Calculated properties

Q: What does r²SCAN give for the 189Os Mössbauer spectrum of Sc<sub>4</sub>OsHg<sub>3</sub> (No. 123)?
A: The osmium isomer shift δ<sub>IS</sub> (rel. to Ir-189 source) is -0.96 mm/s.

Q: What does r2SCAN+rVV10 give for the 189Os Mössbauer spectrum of NaOsCl<sub>6</sub> (No. 84)?
A: The osmium isomer shift δ<sub>IS</sub> (rel. to Ir-189 source) is 0.12 mm/s.

Q: What does r²SCAN give for the 189Os Mössbauer spectrum of Tl<sub>2</sub>U<sub>3</sub>OsO<sub>12</sub> (No. 8)?
A: The osmium isomer shift δ<sub>IS</sub> (rel. to Ir-189 source) is -0.28 mm/s.

Q: What does r2SCAN+rVV10 give for the 189Os Mössbauer spectrum of Y4OsCl4 (C2/c)?
A: The osmium isomer shift δ<sub>IS</sub> (rel. to Ir-189 source) is -1.53 mm/s.